First-principles data

Lu2Si4TaNbO16 in P-4m2, neutral O vacancy (site 1 of 4), 24-atom cell by HSE06@PBE -> calculated HOMO-LUMO energy gap ΔEHL 2.170 eV
trigonal ordered Hf₀.₅Zr₀.₅Se₂ in P3̄m1, neutral vacant Hf site, 24-atom cell by LDA (remark: doubtful) -> total magnetic moment per cell 0.002 Bohr magnetons, highest spin moment of any atom 0.000 Bohr magnetons
Al2PAs in P3m1, (11-20) surface, 9.9 Å film by PBE+D2 (remark: doubtful: it includes the strain energy of another functional's geometry) -> surface energy per unit area 0.87 J m-2
orthorhombic ordered W₀.₅Mo₀.₅N in Pmm2 by LDA+SOC -> electronic DOS in a window of about ±0.4 eV centered on the Fermi energy 0.542 states/eV per atom